{"formula": "Ba4SiGeTe8", "sg": "Pm", "xc": "r²SCAN", "mean Si–neighbor distance (4 nearest neighbors) [angstrom]": 2.513, "mean Ge–neighbor distance (4 nearest neighbors) [angstrom]": 2.580}